Computed values

tetragonal NaScSn2O6 (I-42m, No. 121) by BLYP => computed VBM–CBM gap 1.36 eV
monoclinic Mg5ZnO6 (C2/m, No. 12), -1.2% uniaxial strain parallel to [100] by HSE06@PBE => computed minimum direct band gap 5.825 eV
LiAg7 (Fm-3m), on the lattice of LiPd7 by PBEsol => average nearest-neighbour interatomic distance 2.719 Å, mean distance between the silver site and the 12 closest atoms 2.719 Å
trigonal Ga3P2As (P-3m1, No. 164) by r²SCAN => heat of formation -0.04 eV atom⁻¹